Calculations on the reaction O-V(NMe2)3* + H2O → O-V(NMe2)2(OH)* + HNMe2 (co-reactant's ligand exchange; following O-H* + V(NMe2)4 → O-V(NMe2)3* + HNMe2; the grafted V is bonded to one O of the surface) on α-cristobalite SiO2(101) with 4.9 single silanols per nm² (1.63 nm² cell) with r²SCAN+rVV10 (remark: the reference surface isn't in its lowest form; the reference surface relaxed to a lower form) yield a V-O distance at the transition state (a bond that the reaction forms) of 2.26 Å, a H-O distance at the transition state (a bond that the reaction forms) of 1.60 Å, a H-N distance at the transition state (a bond that the reaction forms) of 1.51 Å, a O-H distance at the transition state (a bond that the reaction breaks, shorter of two) of 1.00 Å, a O-H distance at the transition state (a bond that the reaction breaks, longer of two) of 1.07 Å and a V-N distance at the transition state (a bond that the reaction breaks) of 1.98 Å.